Relaxed structures from a DFT study of these cases:
- an N vacancy with added OH near the interface of Si3N4 on Si(001)
- an N vacancy near the interface of Si3N4 on Si(001)

They can include metastable forms and reference structures, such as a clean host or a free molecule. Learned potentials proposed many of the starting structures, and made any amorphous part.

A periodic cell (H19N71OSi163, charge -2), relaxed in r2SCAN:
254
Lattice="11.5491 0 0 0 11.5491 0 0.5542 0.4135 28.1478" pbc="T T T"
N 6.874 3.52 0.026
Si 6.586 8.935 0.046
N 11.415 5.009 0.071
N 6.584 10.625 0.128
H 0.127 5.97 0.257
N 4.051 3.919 0.462
N 4.177 0.214 0.573
Si 9.73 0.446 0.805
Si 9.942 4.54 0.971
Si 9.733 8.454 0.982
Si 2.489 3.453 1.137
Si 5.653 3.79 1.214
Si 2.565 11.514 1.236
Si 2.825 7.723 1.322
Si 5.665 11.404 1.414
Si 5.221 7.827 1.541
Si 9.976 2.363 2.219
Si 2.132 5.663 2.338
Si 9.778 6.374 2.371
Si 5.891 5.803 2.507
Si 9.634 10.197 2.486
Si 6 1.913 2.576
Si 2.169 9.634 2.572
Si 2.27 1.805 2.697
Si 5.721 9.67 2.93
Si 8.039 2.167 3.723
Si 0.19 6.056 3.701
Si 0.208 2.153 3.786
Si 7.877 6.05 3.771
Si 0.104 9.885 3.768
Si 3.968 5.776 3.885
Si 4.145 1.938 4.047
Si 7.826 9.85 3.956
Si 3.841 9.737 4.217
Si 0.181 4.112 5.114
Si 7.924 4.082 5.12
Si 0.164 7.928 5.145
Si 0.164 0.231 5.189
Si 7.887 0.279 5.221
Si 7.85 7.889 5.244
Si 4.04 3.932 5.3
Si 3.944 7.705 5.321
Si 3.995 0.132 5.482
Si 9.821 4.067 6.521
Si 9.806 0.197 6.586
Si 2.058 4.04 6.57
Si 6.01 4.039 6.563
Si 5.923 7.848 6.602
Si 2.016 7.855 6.62
Si 9.803 7.868 6.558
Si 2.007 0.215 6.685
Si 5.998 0.203 6.671
Si 9.799 2.157 7.919
Si 9.797 5.957 7.942
Si 9.795 9.797 7.932
Si 2.028 2.161 7.992
Si 5.958 2.153 7.98
Si 2.044 5.941 7.969
Si 5.951 5.94 7.962
Si 2.056 9.786 7.974
Si 5.952 9.781 7.96
Si 3.994 2.168 9.307
Si 7.889 2.159 9.315
Si 11.695 5.946 9.342
Si 3.997 5.97 9.301
Si 7.867 5.96 9.317
Si 4.006 9.796 9.308
Si 7.87 9.782 9.308
Si 11.695 9.776 9.34
Si 11.672 2.167 9.355
Si 4 0.201 10.613
Si 7.866 0.202 10.617
Si 11.703 0.195 10.638
Si 3.981 4.081 10.698
Si 7.842 4.065 10.718
Si 3.995 7.874 10.701
Si 7.838 7.875 10.689
Si 11.699 7.853 10.723
Si 11.702 4.074 10.752
Si 2.087 0.229 11.983
Si 5.926 0.247 11.954
Si 9.745 7.825 12.046
Si 9.781 11.698 11.976
Si 2.092 4.121 12.114
Si 5.891 4.114 12.071
Si 9.763 4.083 12.074
Si 2.077 7.853 12.1
Si 5.92 7.859 12.076
Si 9.804 2.084 13.283
Si 9.772 9.767 13.342
Si 2.056 9.866 13.34
Si 5.935 9.882 13.299
Si 2.145 2.135 13.378
Si 5.85 2.149 13.36
Si 5.786 5.976 13.538
Si 9.721 5.971 13.509
Si 2.129 5.992 13.594
Si 7.846 2.03 14.545
Si 11.731 2.061 14.626
Si 4.008 10.025 14.625
Si 7.845 9.751 14.679
Si 11.679 9.766 14.716
Si 4.001 2.163 14.861
Si 7.749 5.866 14.864
Si 11.662 5.962 14.87
Si 3.967 5.896 15.15
Si 4.09 8.167 15.932
Si 7.834 11.725 15.945
Si 11.705 3.902 16.04
Si 11.591 11.72 16.005
Si 7.862 3.774 16.068
Si 7.755 7.862 16.133
Si 3.94 0.256 16.194
Si 11.83 7.924 16.226
Si 3.935 3.404 16.891
Si 9.819 3.182 17.237
Si 1.991 4.745 17.242
H 9.607 9.775 17.181
Si 9.674 0.699 17.313
Si 9.736 8.279 17.294
Si 5.871 8.501 17.438
Si 2.354 8.567 17.407
Si 1.881 11.63 17.438
Si 6.003 11.673 17.404
Si 6.202 3.179 17.644
H 3.602 2.179 17.762
N 6.054 10.094 18.182
N 2.086 10.109 18.282
N 6.36 1.493 18.483
O 1.287 1.109 18.638
N 2.768 7.395 18.635
H 6.353 6.594 18.712
N 5.666 7.345 18.734
N 9.818 4.001 18.849
H 6.81 10.042 18.876
N 6.676 4.304 18.961
N 1.313 4.744 18.957
H 11.566 7.218 19.025
Si 4.203 6.811 19.43
N 4.031 5.079 19.484
N 11.123 9.882 19.492
Si 9.898 11.132 19.45
Si 1.358 7.272 19.64
Si 9.838 8.676 19.603
Si 8.256 4.045 19.663
Si 11.364 4.242 19.685
Si 1.247 10.095 19.83
N 8.72 10.013 20.11
Si 0.669 1.222 20.161
Si 6.464 1.645 20.218
Si 5.394 4.259 20.189
Si 2.471 4.896 20.301
N 10.569 0.773 20.44
H 9.955 1.555 20.642
N 7.862 2.596 20.628
N 0.53 2.877 20.566
N 1.64 8.703 20.628
N 5.144 2.659 20.708
H 4.022 10.212 20.904
N 1.566 11.457 20.926
N 1.792 6.325 20.952
N 9.339 7.729 21.002
N 8.424 5.03 21.087
H 6.141 8.61 21.08
N 10.989 5.031 21.239
N 4.213 7.159 21.214
N 6.036 0.521 21.521
H 6.55 5.749 21.595
Si 2.64 7.726 21.581
Si 8.37 9.169 21.597
N 5.817 5.054 21.677
Si 9.639 6.114 21.672
N 3.128 4.327 21.825
N 6.644 9.165 21.773
N 4.021 10.356 21.916
Si 11.294 3.463 21.984
Si 8.329 3.575 21.989
Si 4.923 1.754 22.154
Si 4.324 5.67 22.209
Si 5.737 10.535 22.303
Si 2.679 11.423 22.277
N 3.213 1.525 22.387
N 9.827 2.781 22.38
H 11.641 8.693 22.43
Si 2.547 3.062 22.833
H 11.066 11.508 22.803
N 11.358 7.967 23.079
N 0.854 2.996 23.175
N 2.473 8.067 23.173
N 8.994 9.51 23.234
N 9.335 6.387 23.419
N 8.023 3.781 23.708
N 5.476 2.008 23.819
Si 9.857 8.061 23.827
N 10.929 11.486 23.815
N 8.259 0.92 23.854
Si 9.143 2.392 23.889
N 4.254 5.91 23.918
N 2.151 10.809 23.873
Si 1.15 7.415 23.953
N 6.089 10.796 24.017
N 1.393 5.769 24.089
Si 9.262 11.051 24.173
H 4.481 7.904 24.261
Si 6.623 0.859 24.441
N 3.1 3.493 24.382
Si 2.712 9.221 24.379
H 0.621 5.25 24.492
Si 8.429 5.299 24.472
Si 2.856 5.173 24.736
N 4.347 8.787 24.745
Si 12.016 2.72 24.808
Si 0.827 11.509 24.79
N 7.077 6.27 24.887
Si 5.529 5.607 25.016
N 10.312 2.482 25.062
Si 4.495 2.767 25.064
Si 5.603 9.748 25.303
N 1.439 8.398 25.373
N 1.313 1.466 25.529
N 10.126 8.37 25.563
N 5.266 4.108 25.793
N 11.978 4.062 25.876
N 8.836 10.815 25.855
N 9.144 4.852 26.011
N 6.608 0.991 26.189
Si 10.343 3.693 26.239
N 11.902 10.692 26.164
N 3.95 1.705 26.312
N 7.015 8.816 26.287
Si 11.687 9.012 26.281
Si 6.801 7.05 26.441
Si 8.849 9.203 26.356
N 2.841 5.317 26.479
N 4.791 10.559 26.538
N 5.228 6.488 26.571
Si 2.328 1.699 26.931
Si 5.066 0.618 27.002
H 4.088 10.014 27.018
Si 8.031 11.92 27.029
Si 1.438 4.556 27.139
Si 4.466 5.038 27.065
H 10.319 3.237 27.627
Si 8.61 5.059 27.675
N 7.827 6.563 27.685
Si 12.018 11.06 27.838
N 9.063 1.316 27.892
N 2.076 3.165 27.925
H 3.002 8.323 28.037
N 11.625 9.229 28.049
N 2.059 11.869 27.991
H 7.76 2.963 28.118
H 8.418 7.293 28.071
N 8.867 8.985 28.068

A periodic cell (H19N71OSi163, charge +2), relaxed in r2SCAN:
254
Lattice="11.5491 0 0 0 11.5491 0 0.5542 0.4135 28.1478" pbc="T T T"
N 6.856 3.516 0.025
N 11.398 5.013 0.074
Si 6.574 8.939 0.075
N 6.564 10.628 0.133
H 0.11 5.974 0.263
N 4.038 3.926 0.47
N 4.163 0.21 0.58
Si 9.72 0.441 0.819
Si 9.93 4.537 0.979
Si 9.72 8.445 0.999
Si 2.478 3.457 1.151
Si 5.643 3.791 1.218
Si 2.554 11.513 1.249
Si 2.809 7.725 1.324
Si 5.651 11.409 1.425
Si 5.204 7.824 1.554
Si 9.971 2.362 2.222
Si 2.12 5.665 2.34
Si 9.765 6.37 2.377
Si 5.883 5.801 2.51
Si 9.624 10.196 2.494
Si 5.993 1.915 2.582
Si 2.159 9.633 2.579
Si 2.264 1.804 2.707
Si 5.713 9.671 2.937
Si 8.036 2.168 3.723
Si 0.181 6.058 3.699
Si 0.201 2.154 3.791
Si 7.867 6.051 3.772
Si 0.095 9.889 3.768
Si 3.959 5.775 3.883
Si 7.817 9.851 3.959
Si 4.142 1.938 4.053
Si 3.832 9.738 4.221
Si 0.176 4.117 5.109
Si 7.922 4.084 5.114
Si 0.158 7.932 5.137
Si 0.159 0.232 5.189
Si 7.886 0.28 5.219
Si 7.845 7.889 5.239
Si 4.037 3.934 5.297
Si 3.941 7.704 5.314
Si 3.995 0.13 5.486
Si 9.819 4.074 6.511
Si 9.8 7.873 6.548
Si 9.802 0.196 6.588
Si 2.055 4.045 6.558
Si 6.01 4.044 6.551
Si 2.012 7.859 6.606
Si 5.921 7.851 6.592
Si 2.004 0.217 6.679
Si 6.003 0.203 6.67
Si 9.8 2.165 7.904
Si 5.955 5.945 7.946
Si 9.798 5.965 7.928
Si 9.794 9.791 7.935
Si 2.027 2.167 7.976
Si 5.964 2.161 7.966
Si 2.043 5.947 7.952
Si 2.056 9.785 7.961
Si 5.96 9.777 7.955
Si 3.996 2.173 9.28
Si 7.896 2.167 9.297
Si 11.673 2.17 9.334
Si 3.999 5.979 9.274
Si 7.869 5.97 9.299
Si 11.697 5.955 9.323
Si 4.009 9.803 9.285
Si 7.87 9.778 9.316
Si 11.703 9.774 9.332
Si 4.005 0.208 10.582
Si 7.875 0.214 10.597
Si 11.7 0.2 10.612
Si 3.99 4.089 10.66
Si 7.864 4.08 10.69
Si 11.696 4.082 10.721
Si 11.707 7.849 10.72
Si 4.005 7.88 10.675
Si 7.847 7.861 10.699
Si 2.09 0.231 11.939
Si 5.931 0.254 11.917
Si 5.905 4.099 12.023
Si 9.787 11.702 11.957
Si 2.096 4.109 12.062
Si 9.774 4.09 12.065
Si 9.764 7.831 12.057
Si 2.103 7.881 12.084
Si 5.907 7.892 12.073
Si 2.137 2.139 13.323
Si 9.792 2.09 13.262
Si 5.868 2.151 13.318
Si 9.762 9.783 13.332
Si 2.055 9.891 13.32
Si 5.951 9.918 13.292
Si 2.125 5.975 13.538
Si 5.906 5.96 13.486
Si 9.743 5.965 13.52
Si 7.843 2.028 14.531
Si 11.733 2.05 14.575
Si 4.008 10.089 14.587
Si 7.848 9.771 14.682
Si 11.675 9.796 14.682
Si 3.989 2.233 14.788
Si 7.793 5.886 14.901
Si 11.708 6.016 14.861
Si 4.05 6.034 14.989
Si 4.135 8.255 15.946
Si 7.861 3.77 16.048
Si 11.615 3.905 15.984
Si 7.833 11.74 15.952
Si 11.562 11.74 15.985
Si 7.754 7.895 16.146
Si 3.954 0.345 16.173
Si 11.809 7.986 16.208
Si 4.113 3.984 16.443
H 9.614 9.802 17.173
Si 9.668 0.707 17.337
Si 9.78 3.182 17.272
Si 9.729 8.306 17.302
Si 2.348 8.568 17.349
Si 1.893 4.102 17.376
Si 1.869 11.67 17.372
Si 5.993 11.72 17.391
Si 5.893 8.548 17.47
Si 6.2 3.246 17.645
N 2.093 10.138 18.205
N 6.033 10.153 18.194
N 6.263 1.577 18.449
N 2.75 7.357 18.541
O 1.331 1.195 18.6
N 5.639 7.381 18.738
N 9.797 4.026 18.85
H 6.394 6.707 18.835
N 1.341 4.571 18.928
H 11.582 7.166 18.928
H 6.765 10.118 18.915
N 6.656 4.344 18.956
N 4.022 5.073 19.444
Si 4.183 6.81 19.413
N 11.123 9.881 19.458
Si 9.9 11.138 19.478
Si 1.358 7.288 19.567
Si 9.806 8.68 19.612
Si 8.23 4.069 19.677
Si 11.309 4.24 19.721
Si 1.238 10.041 19.714
Si 0.641 1.284 20.102
N 8.731 10.032 20.128
Si 6.43 1.675 20.214
Si 5.381 4.28 20.2
Si 2.497 4.876 20.298
H 2.614 11.795 20.257
N 10.642 0.706 20.513
N 7.837 2.61 20.604
N 0.496 2.89 20.572
N 1.663 8.702 20.559
N 5.112 2.68 20.71
N 1.763 11.511 20.761
H 10.062 1.444 20.926
N 1.748 6.3 20.854
N 9.314 7.73 20.989
H 6.152 8.659 21.033
H 3.989 10.095 20.985
N 8.415 5.032 21.094
N 10.973 5.035 21.246
N 4.16 7.146 21.19
N 6.019 0.535 21.501
H 6.545 5.765 21.613
Si 2.587 7.687 21.567
Si 8.369 9.174 21.626
N 5.8 5.081 21.668
Si 9.617 6.13 21.697
N 3.115 4.329 21.817
N 6.645 9.179 21.758
Si 11.275 3.467 22.017
Si 8.32 3.566 21.992
N 4.04 10.355 21.968
Si 4.938 1.775 22.179
Si 4.313 5.682 22.231
Si 5.763 10.548 22.323
N 3.212 1.527 22.388
N 9.812 2.739 22.353
Si 2.762 11.419 22.428
H 11.606 8.784 22.566
H 11.035 11.518 22.824
Si 2.538 3.073 22.855
N 11.321 7.947 23.063
N 2.421 8.065 23.144
N 0.847 2.984 23.175
N 8.986 9.506 23.243
N 9.318 6.384 23.426
N 8.027 3.777 23.696
N 5.472 2.013 23.828
N 10.912 11.474 23.834
N 8.248 0.915 23.852
Si 9.132 2.382 23.895
N 4.236 5.919 23.922
Si 9.835 8.052 23.861
N 2.119 10.793 23.894
Si 1.112 7.398 23.957
N 6.088 10.799 24.024
N 1.375 5.754 24.073
H 4.484 7.902 24.241
Si 9.242 11.047 24.2
N 3.098 3.5 24.385
Si 2.695 9.181 24.395
Si 6.62 0.861 24.469
H 0.621 5.244 24.532
Si 8.41 5.295 24.49
N 4.336 8.785 24.721
Si 12.011 2.723 24.824
Si 2.841 5.181 24.755
Si 0.793 11.516 24.83
N 7.063 6.274 24.885
Si 5.515 5.618 25.032
N 10.309 2.491 25.05
Si 4.488 2.772 25.089
Si 5.592 9.74 25.317
N 1.413 8.386 25.363
N 1.309 1.465 25.532
N 10.109 8.371 25.577
N 5.251 4.119 25.799
N 11.971 4.068 25.876
N 8.817 10.812 25.866
N 9.128 4.844 26.012
N 6.595 0.997 26.201
Si 10.332 3.694 26.247
N 11.891 10.681 26.186
N 3.937 1.704 26.316
N 6.998 8.818 26.287
Si 11.672 9.002 26.307
Si 8.827 9.202 26.377
N 2.824 5.327 26.484
Si 6.789 7.055 26.452
N 4.759 10.562 26.523
N 5.211 6.5 26.57
Si 5.052 0.614 27.014
Si 2.319 1.699 26.953
H 4.091 10.006 27.042
Si 8.019 11.922 27.05
Si 4.451 5.05 27.081
Si 1.425 4.559 27.154
H 10.313 3.22 27.626
Si 8.595 5.054 27.686
N 7.818 6.562 27.685
N 9.062 1.315 27.896
N 2.066 3.168 27.931
Si 12.009 11.052 27.866
H 2.993 8.331 28.038
N 2.047 11.868 28.001
H 7.745 2.961 28.124
H 8.398 7.29 28.091
N 8.851 8.987 28.083
N 11.616 9.215 28.064

A periodic cell (H19N71OSi163, charge +2), relaxed in r2SCAN:
254
Lattice="11.5491 0 0 0 11.5491 0 0.5542 0.4135 28.1478" pbc="T T T"
N 6.856 3.519 0.03
N 11.4 5.013 0.083
Si 6.567 8.941 0.063
N 6.559 10.63 0.126
H 0.109 5.976 0.264
N 4.037 3.922 0.473
N 4.161 0.21 0.578
Si 9.715 0.445 0.808
Si 9.928 4.542 0.982
Si 9.715 8.451 0.992
Si 2.478 3.452 1.152
Si 5.641 3.791 1.221
Si 2.554 11.511 1.248
Si 2.81 7.724 1.326
Si 5.65 11.409 1.42
Si 5.205 7.827 1.551
Si 9.968 2.363 2.219
Si 2.121 5.663 2.341
Si 9.765 6.378 2.378
Si 5.882 5.804 2.51
Si 9.624 10.201 2.49
Si 5.992 1.915 2.582
Si 2.16 9.632 2.581
Si 2.265 1.801 2.71
Si 5.714 9.674 2.934
Si 8.036 2.169 3.723
Si 0.181 6.061 3.699
Si 0.199 2.154 3.788
Si 7.868 6.054 3.772
Si 0.094 9.89 3.766
Si 3.961 5.778 3.885
Si 7.819 9.854 3.957
Si 4.144 1.939 4.055
Si 3.836 9.739 4.221
Si 0.177 4.118 5.106
Si 7.923 4.087 5.114
Si 0.159 7.935 5.137
Si 0.159 0.233 5.188
Si 7.888 0.282 5.22
Si 7.847 7.893 5.239
Si 4.041 3.936 5.299
Si 3.945 7.706 5.317
Si 3.998 0.132 5.488
Si 9.822 4.075 6.511
Si 9.802 7.876 6.549
Si 9.803 0.198 6.589
Si 2.056 4.047 6.557
Si 6.014 4.047 6.555
Si 2.014 7.863 6.606
Si 5.925 7.854 6.595
Si 2.005 0.22 6.679
Si 6.005 0.206 6.672
Si 9.803 2.168 7.905
Si 2.046 5.95 7.95
Si 9.803 5.967 7.928
Si 9.797 9.794 7.937
Si 2.03 2.17 7.975
Si 5.968 2.164 7.97
Si 5.961 5.949 7.952
Si 2.058 9.788 7.961
Si 5.963 9.781 7.959
Si 3.998 2.176 9.28
Si 7.901 2.171 9.301
Si 11.677 2.173 9.335
Si 4 5.983 9.273
Si 7.879 5.973 9.305
Si 11.702 5.958 9.324
Si 4.011 9.806 9.286
Si 7.875 9.783 9.321
Si 11.706 9.777 9.334
Si 4.008 0.212 10.583
Si 7.883 0.218 10.604
Si 11.705 0.204 10.615
Si 3.991 4.094 10.66
Si 7.87 4.082 10.697
Si 11.701 4.086 10.723
Si 4.006 7.882 10.675
Si 7.861 7.867 10.704
Si 11.713 7.851 10.72
Si 2.094 0.234 11.942
Si 5.934 0.256 11.918
Si 5.904 4.105 12.022
Si 9.796 11.708 11.966
Si 2.1 4.114 12.066
Si 9.784 4.095 12.072
Si 9.778 7.844 12.069
Si 2.106 7.884 12.087
Si 5.913 7.886 12.065
Si 2.141 2.142 13.327
Si 9.805 2.094 13.274
Si 5.868 2.157 13.315
Si 2.06 9.895 13.325
Si 5.968 9.909 13.278
Si 9.786 9.797 13.353
Si 2.126 5.979 13.545
Si 5.905 5.963 13.49
Si 9.746 5.974 13.524
Si 7.844 2.038 14.524
Si 11.749 2.066 14.596
Si 4.028 10.061 14.569
Si 7.855 9.76 14.676
Si 11.701 9.818 14.72
Si 3.991 2.238 14.79
Si 7.794 5.886 14.9
Si 11.708 6.033 14.867
Si 4.049 6.04 14.998
Si 7.835 11.739 15.92
Si 11.611 3.927 15.994
Si 4.121 8.259 15.97
Si 11.591 11.774 16.039
Si 4.007 0.319 16.138
Si 7.862 3.772 16.052
Si 7.752 7.891 16.146
Si 11.81 7.994 16.229
Si 4.114 3.988 16.453
H 9.6 9.792 17.173
Si 9.649 0.698 17.318
Si 9.777 3.177 17.279
Si 9.722 8.297 17.309
Si 1.964 11.594 17.342
Si 1.891 4.143 17.377
Si 2.336 8.575 17.391
Si 6.024 11.71 17.393
Si 5.895 8.543 17.476
Si 6.205 3.242 17.651
N 6.056 10.148 18.193
N 2.085 10.139 18.27
N 6.274 1.57 18.447
N 2.74 7.342 18.55
O 1.624 1.287 18.689
N 5.631 7.378 18.739
N 9.798 3.993 18.87
N 1.341 4.537 18.949
H 6.399 6.724 18.87
H 11.575 7.141 18.934
H 6.78 10.107 18.922
H 2.487 1.585 19.034
N 6.657 4.336 18.96
N 4.018 5.066 19.443
Si 4.178 6.804 19.422
Si 9.865 11.103 19.424
N 11.105 9.876 19.468
Si 1.345 7.285 19.582
Si 9.799 8.665 19.619
Si 8.225 4.059 19.692
Si 11.311 4.209 19.743
Si 1.217 10.084 19.822
N 8.701 10.011 20.107
Si 6.419 1.664 20.221
Si 5.374 4.271 20.201
Si 0.617 1.22 20.326
Si 2.497 4.875 20.313
N 10.536 0.798 20.354
H 9.916 1.587 20.537
N 7.827 2.602 20.618
N 0.512 2.87 20.62
N 1.643 8.684 20.566
N 5.091 2.668 20.689
N 1.748 6.294 20.861
H 4.009 10.247 20.884
N 1.535 11.443 20.922
N 9.3 7.72 20.991
H 6.126 8.637 21.043
N 8.409 5.026 21.102
N 10.971 5.028 21.249
N 4.161 7.135 21.193
N 5.995 0.525 21.493
H 6.542 5.747 21.617
Si 2.591 7.694 21.57
Si 8.345 9.169 21.621
N 5.794 5.067 21.67
Si 9.613 6.125 21.702
N 3.114 4.325 21.827
N 6.621 9.174 21.754
N 3.999 10.359 21.9
Si 11.264 3.476 22.05
Si 8.307 3.566 22.011
Si 4.895 1.756 22.165
Si 4.309 5.674 22.238
Si 5.715 10.536 22.31
Si 2.676 11.412 22.317
N 3.174 1.529 22.358
N 9.802 2.759 22.375
H 11.609 8.77 22.556
H 11.06 11.436 22.822
Si 2.526 3.064 22.86
N 11.319 7.939 23.059
N 2.422 8.055 23.147
N 0.836 2.991 23.2
N 8.98 9.504 23.232
N 9.313 6.379 23.429
N 8.005 3.773 23.713
N 8.236 0.912 23.845
N 5.449 2.003 23.812
N 10.912 11.47 23.828
Si 9.12 2.379 23.907
N 4.233 5.914 23.927
Si 9.833 8.052 23.855
N 2.125 10.796 23.867
Si 1.111 7.395 23.959
N 6.066 10.794 24.009
N 1.369 5.749 24.083
Si 9.239 11.047 24.19
H 4.465 7.89 24.255
N 3.093 3.496 24.387
Si 2.687 9.198 24.377
Si 6.603 0.853 24.451
H 0.616 5.241 24.546
Si 8.403 5.293 24.496
N 4.326 8.786 24.712
Si 11.998 2.713 24.842
Si 2.836 5.174 24.758
Si 0.809 11.505 24.812
N 7.058 6.275 24.887
Si 5.513 5.612 25.035
N 10.294 2.48 25.068
Si 4.482 2.766 25.084
Si 5.58 9.739 25.307
N 1.41 8.389 25.358
N 1.306 1.458 25.536
N 10.104 8.373 25.571
N 5.249 4.111 25.799
N 11.959 4.06 25.89
N 8.814 10.814 25.858
N 9.123 4.847 26.018
N 6.587 0.99 26.187
N 11.897 10.681 26.177
N 3.934 1.702 26.317
Si 10.32 3.69 26.257
N 6.992 8.819 26.284
Si 11.67 9.004 26.299
Si 8.824 9.204 26.37
N 2.821 5.319 26.488
Si 6.782 7.056 26.452
N 4.756 10.557 26.525
N 5.207 6.493 26.573
Si 5.048 0.61 27.01
Si 2.316 1.695 26.952
H 4.072 10.006 27.027
Si 8.012 11.923 27.038
Si 4.448 5.042 27.081
Si 1.421 4.555 27.161
H 10.295 3.225 27.639
Si 8.591 5.06 27.69
N 7.812 6.566 27.688
N 9.052 1.316 27.892
N 2.063 3.164 27.937
Si 12.006 11.053 27.855
H 2.989 8.327 28.041
N 2.044 11.866 28.005
H 7.744 2.963 28.123
H 8.396 7.296 28.085
N 8.846 8.99 28.077
N 11.611 9.219 28.058
